Calculated properties

| Crystal | Symmetry | System | Functional | Remark | Result |
|---|---|---|---|---|---|
| amorphous InGaZnO4 (cooled at 3 K/ps) | - | Zn atom (neighbours O at 1.94, 1.99 and 2.01 Å; H at 1.69 Å; nearest metal Zn at 2.88 Å; 1.69 Å from the defect) at interstitial H (charge -1; as H on metal; nearest metals Zn at 1.7 Å, Zn at 1.9 Å, In at 2.2 Å, Ga at 2.7 Å and Ga at 3.1 Å) | LAK ΔSCF on r2SCAN geometries | not checked against measurements; a learned potential made the glass; usually not the lowest form at this charge; includes a lasting rearrangement of the glass; without the cell's charged background, about 0.2 eV higher per unit of positive charge | core-electron binding energy shift ΔCEBE of Zn 2p from the Zn mean in the defect-free film 0.12 eV |
| amorphous In-Ga-Zn oxide (In:Ga:Zn = 5:1:3) | - | In atom (bonded to 5 O; to 6 O without the defect; 2.83 Å from the defect) at interstitial H (charge -1; as a hydroxyl; nearest metals Zn at 2.7 Å, In at 2.8 Å, In at 2.8 Å, In at 2.8 Å and Zn at 2.9 Å) | LAK on r2SCAN geometries | such values missed their lab check, which had only other elements; a learned potential made the glass; it may ionize in a larger cell; metals trap two of the electrons, and in HSE06 such forms are almost never as stable as charge +1; includes a lasting rearrangement of the glass | QCC C_Q for In-115 186 MHz |
| ZnEt2 adsorbed on bare TiN(111), ending in Ti | - | coverage 0.68 per nm², reacted: split into ZnC2H5 (on Ti), C2H2 (on Ti) and 3 × H (on Ti), 1 Zn-C and 3 C-H bonds opened | rev-vdW-DF2 | the same calculation in r2SCAN+rVV10 missed its lab check; other products may be lower | reactive adsorption energy relative to the gas-phase molecule (negative = exothermic) -6.27 eV |
| gas-phase dissociation ScHEt2⁺ → ScEt2 + H⁺ | - | - | ωB97M-V//ωB97X-D3(BJ) | not checked against measurements | ΔE of dissociation at 0 K 9.16 eV |
| alpha-aluminium oxide | - | O(i), charge -1, spin 1/2, about C2 symmetry, nucleus: Al with 6 O at 1.82 to 2.02 Å, 3.95 Å from the atom with the most spin, mean of 2 alike | r2SCAN on HSE06 geometries | this charge is never the stable one; the isotropic part lacks core polarization | ²⁷Al isotropic hyperfine coupling constant 10.6 MHz; ²⁷Al dipolar hyperfine coupling b (A∥ = a_iso + 2b) 1.14 MHz |
| titanium disilicide (TiSi2) | Fddd | V_Si–F complex, F coordinated by 2 Ti and 1 Si | DFT-r2SCAN | not checked against measurements | binding energy Eb between the vacancy and the F interstitial (zero-point vibrations omitted, positive if binding is favourable) 3.02 eV; interstitial F–vacancy binding energy including zero-point energy (positive = attractive) 3.03 eV |
| single aluminum atom substituted into the rhodium lattice 2.2 Å beneath the (111) face | - | - | r2SCAN+rVV10 on rescaled rev-vdW-DF2 geometries | the same calculation in rev-vdW-DF2 missed its lab check on pure metals; the slab may have a lower magnetic state | formation energy of substitutional Al on the Rh site (referenced to the elemental solids) -2.24 eV; energy change on moving the impurity to this site from an equivalent site 4.3 Å below the surface -0.49 eV |
| strained Si(001)-2x1:H (+3.0% in-plane, negative for compression) | - | reaction SiCl2(g) + H* → SiHCl2* (insertion in a surface bond) at a surface Si atom, slab model with a 2.51 nm² lateral cell | transition-state theory on ωB97M-V//r2SCAN+rVV10 with a CCSD(T) cluster correction | not checked against measurements | base-10 logarithm of the rate constant (s⁻¹) at 800 °C, with the adsorbed state as the initial state 8.8; base-10 logarithm of the rate constant (s⁻¹) at 1000 °C, with the adsorbed state as the initial state 9.3 |
| neutral hydrolysis of the Si–C bond of the SiC or SiCO model cluster Si(CH2SiH3)F2-CH2SiH3 in water | - | extra explicit H2O: 3, medium: pure water, mechanism: direct with no adduct | ωB97M-V/C-PCM//B3LYP-D4 | this method missed its lab check | ΔG of the reactant complex vs. separated reactants (25 °C) 29.9 kJ mol⁻¹; Gibbs energy of the transition state relative to the separated reactants (Si-O forms, Si-C breaks and 4 H transfers, 25 °C) 176.1 kJ/mol; ΔGPC relative to isolated reactants (T = 25 °C) -62.9 kJ mol⁻¹ |
| the reaction cyclo[CH2CH2CH2CH2CH2CH2]* → cyclo[CH2CH2CH2CH2CH2CH]* + H* on Ru/Si-terminated CsCl-type RuSi(110) | - | - | optB88-vdW//rev-vdW-DF2 | the same calculation in rev-vdW-DF2 missed its lab check | reaction barrier measured from the adsorbed reactant 1.15 eV; saddle-point energy with respect to the gaseous reactant 0.51 eV |
| dissociation of gas-phase RhFCl2⁺ into RhCl2⁺ and F | - | - | ωB97M-V//ωB97X-D3(BJ) | not checked against measurements; a ground state's spin is unsure | ΔE of dissociation at 0 K 2.42 eV |
| tantalum metal (Ta) | Im-3m | shear plane (110), shear direction [001], remaining stresses zero | DFT-r2SCAN | past the first instability in r2SCAN | true shear stress at a shear strain of 38.5% 15.1 GPa |